PBE0-D3(BJ)//ωB97X-D3(BJ) predicts that the gas-phase electron-impact dissociative ionization BeO + e⁻ → Be⁺ + O + 2e⁻ (remark: not checked against measurements) has an Eth (thermochemical, 0 K) of 13.37 eV.

r2SCAN-D4//ωB97X-D3(BJ) predicts that the gas-phase dissociative electron attachment e⁻ + NMe2Pr → (CH3)2NCHCH2CH3 + H⁻ (parent molecule: N,N-dimethylpropylamine) (remark: not checked against measurements) has an Eth (thermochemical, 0 K) of 2.99 eV.

B2GP-PLYP-D3(BJ)//ωB97X-D3(BJ) gives the gas-phase dissociative ionization e⁻ + ZnCpEt → ZnEt⁺ + Cp + 2 e⁻ (remark: not checked against measurements) an Eth (thermochemical, 0 K) of 9.99 eV.

CCSD(T)//ωB97X-D3(BJ) gives the gas-phase dissociative ionization e⁻ + NbCl2 → NbCl⁺ + Cl + 2 e⁻ (remark: not checked against measurements) an Eth (thermochemical, 0 K) of 12.26 eV.

B2GP-PLYP-D3(BJ)//ωB97X-D3(BJ) predicts that the gas-phase dissociative ionization e⁻ + SnMe3(Me-amd) → SnMe2(Me-amd) + CH3⁺ + 2 e⁻ (Me-amd: N,N'-dimethylacetamidinato) (remark: not checked against measurements) has an Eth (thermochemical, 0 K) of 12.61 eV.

PBE0-D3(BJ)//ωB97X-D3(BJ) predicts that the gas-phase dissociative electron attachment e⁻ + GeH3(OSiMe3) → GeH2(OSiMe3)⁻ + H (remark: not checked against measurements) has an Eth (thermochemical, 0 K) of 1.50 eV.

ωB97M-V//ωB97X-D3(BJ) predicts that the gas-phase dissociative electron attachment e⁻ + MoO(NMe2)2 → Mo(NMe2)2 + O⁻ (remark: not checked against measurements) has an Eth (thermochemical, 0 K) of 5.25 eV.

r2SCAN-D4//ωB97X-D3(BJ) gives the gas-phase ion-pair formation e⁻ + SiMeBr2 → SiBr2⁻ + CH3⁺ + e⁻ (remark: not checked against measurements) an Eth (thermochemical, 0 K) of 10.69 eV.

B2GP-PLYP-D3(BJ)//ωB97X-D3(BJ) gives dissociative attachment (e + Se(SH) → SH⁻ + Se, gas phase) (remark: not checked against measurements) an Eth (thermochemical, 0 K) of 0.45 eV.

B2GP-PLYP-D3(BJ)//ωB97X-D3(BJ) predicts that dissociative electron attachment to gas-phase TaHCl4 yielding H⁻ and TaCl4 (remark: not checked against measurements) has an Eth (thermochemical, 0 K) of 1.94 eV.

PBE0-D3(BJ)//ωB97X-D3(BJ) predicts that the gas-phase DEA reaction SiOCl + e⁻ → SiO⁻ + Cl (remark: not checked against measurements) has an Eth (thermochemical, 0 K) of 1.82 eV.

CCSD(T)//ωB97X-D3(BJ) gives dissociative electron ionisation of an isolated GeO molecule (products: Ge, O⁺, 2 e⁻) (remark: not checked against measurements; an atom's spin-orbit lowering may be too small) an Eth (thermochemical, 0 K) of 20.30 eV.

CCSD(T)//ωB97X-D3(BJ) gives the gas-phase dissociative electron attachment e⁻ + TaMe5 → TaMe4 + CH3⁻ (remark: not checked against measurements; a structure keeps a stray imaginary mode) an Eth (thermochemical, 0 K) of 2.36 eV.

B2GP-PLYP-D3(BJ)//ωB97X-D3(BJ) predicts that the gas-phase DEA reaction CF2BrI + e⁻ → CF2Br⁻ + I (remark: not checked against measurements) has an Eth (thermochemical, 0 K) of -0.19 eV.

CCSD(T)//ωB97X-D3(BJ) gives the gas-phase DEA pathway from Pb(OH)2 to the fragment anion OH⁻ and its neutral counterpart Pb(OH) (remark: not checked against measurements) an Eth (thermochemical, 0 K) of 1.67 eV.

CCSD(T)//ωB97X-D3(BJ) predicts that the gas-phase DI process e⁻ + CoBr(CO)2 → 2e⁻ + CoBr(CO)⁺ + CO (remark: not checked against measurements; a large triples correction) has an Eth (thermochemical, 0 K) of 9.78 eV.

PBE0-D3(BJ)//ωB97X-D3(BJ) predicts that the gas-phase dissociative ionization e⁻ + SnMe3(SiH3) → SnMe3⁺ + SiH3 + 2 e⁻ (remark: not checked against measurements) has an Eth (thermochemical, 0 K) of 9.11 eV.

B2GP-PLYP-D3(BJ)//ωB97X-D3(BJ) predicts that the gas-phase dissociative electron attachment e⁻ + SnFI3 → SnI3⁻ + F (remark: not checked against measurements) has an Eth (thermochemical, 0 K) of 0.50 eV.

PBE0-D3(BJ)//ωB97X-D3(BJ) predicts that the gas-phase dissociative electron attachment e⁻ + BCl3(OMe2) → BCl3⁻ + Me2O (remark: not checked against measurements) has an Eth (thermochemical, 0 K) of -0.11 eV.

ωB97M-V//ωB97X-D3(BJ) predicts that dissociative electron attachment to gas-phase ZrCl3Br yielding Cl⁻ and ZrCl2Br (remark: not checked against measurements) has an Eth (thermochemical, 0 K) of 1.26 eV.

r2SCAN-D4//ωB97X-D3(BJ) predicts that the gas-phase dissociative ionization e⁻ + InCl3(PH3) → InCl3⁺ + PH3 + 2 e⁻ (remark: not checked against measurements) has an Eth (thermochemical, 0 K) of 11.49 eV.

B2GP-PLYP-D3(BJ)//ωB97X-D3(BJ) gives the gas-phase dissociative electron attachment e⁻ + GaMe3(NCMe) → GaMe2(NCMe)⁻ (as loosely held pieces) + CH3 (NCMe: acetonitrile) (remark: not checked against measurements) an Eth (thermochemical, 0 K) of 2.29 eV.

r2SCAN-D4//ωB97X-D3(BJ) gives the gas-phase dissociative ionization e⁻ + WMe5 → WMe4 + CH3⁺ + 2 e⁻ (remark: not checked against measurements) an Eth (thermochemical, 0 K) of 11.72 eV.

B2GP-PLYP-D3(BJ)//ωB97X-D3(BJ) gives the gas-phase dissociative electron attachment e⁻ + Sn(NH2)4 → Sn(NH2)3 + NH2⁻ (remark: not checked against measurements) an Eth (thermochemical, 0 K) of 2.44 eV.

B2GP-PLYP-D3(BJ)//ωB97X-D3(BJ) predicts that the gas-phase dissociative ionization e⁻ + ScCl2(NHMe) → ScCl(NHMe) + Cl⁺ + 2 e⁻ (remark: not checked against measurements) has an Eth (thermochemical, 0 K) of 18.29 eV.

r2SCAN-D4//ωB97X-D3(BJ) gives the gas-phase dissociative ionization e⁻ + GeHEt → GeEt⁺ + H + 2 e⁻ (remark: not checked against measurements) an Eth (thermochemical, 0 K) of 9.73 eV.

r2SCAN-D4//ωB97X-D3(BJ) gives the gas-phase ion-pair formation e⁻ + AlBr3(NHMe2) → AlBr2(NHMe2)⁺ + Br⁻ + e⁻ (remark: not checked against measurements) an Eth (thermochemical, 0 K) of 7.12 eV.

B2GP-PLYP-D3(BJ)//ωB97X-D3(BJ) gives the gas-phase dissociative electron attachment e⁻ + Te(iPr)Cl → Te(iPr) + Cl⁻ (remark: not checked against measurements; a structure keeps a stray imaginary mode) an Eth (thermochemical, 0 K) of -0.88 eV.

r2SCAN-D4//ωB97X-D3(BJ) gives the gas-phase dissociative ionization e⁻ + GeCl2(OMe2) → GeCl2⁺ + Me2O + 2 e⁻ (remark: not checked against measurements) an Eth (thermochemical, 0 K) of 10.68 eV.

ωB97M-V//ωB97X-D3(BJ) predicts that the gas-phase dissociative ionization e⁻ + CHClBr → CHCl + Br⁺ + 2 e⁻ (remark: not checked against measurements; a ground state's spin is unsure) has an Eth (thermochemical, 0 K) of 14.57 eV.

B2GP-PLYP-D3(BJ)//ωB97X-D3(BJ) predicts that the gas-phase dissociative ionization e⁻ + AlF3(PMe3) → AlF2(PMe3) + F⁺ + 2 e⁻ (remark: not checked against measurements) has an Eth (thermochemical, 0 K) of 24.45 eV.

PBE0-D3(BJ)//ωB97X-D3(BJ) gives the gas-phase dissociative ionization e⁻ + Ir(allyl)(CO)3 → Ir(CO)3⁺ + allyl + 2 e⁻ (remark: not checked against measurements) an Eth (thermochemical, 0 K) of 10.56 eV.